Computed values

When tricarbonyl(trimethylenemethane)ruthenium adsorbed on a full inhibitor layer of acetic acid (bound by AcOH + OH* → C2H3O2* + H2O; 3.8 per nm²), less one molecule per cell, on disordered RuO2 adlayer on Ru(0001) with surface OH coverage of 3.8 per nm² (model of native RuOx on Ru) (in-plane cell area 1.57 nm²) is calculated with optB88-vdW//r²SCAN+rVV10 (remark: not checked against measurements; its electronic state is in doubt; one patch of a glass that a learned potential made; the reference layer relaxed to a lower form), the molecular adsorption energy, E(surface + molecule) − E(surface) − E(molecule) is -0.94 eV.

We ran rev-vdW-DF2 on MoO(C6H6)* on O-precovered Mo(110), 10.7 O nm⁻² (slab cell with a surface area of 1.12 nm²) (remark: this method missed its lab check on clean surfaces; the layer rearranges into a higher form than its reference, and a lower one may exist; the layer has a lower arrangement that the search missed; it binds differently on the clean surface) and found that its change in adsorbate binding energy from the clean surface (positive = weakened, negative = strengthened) is 1.15 eV.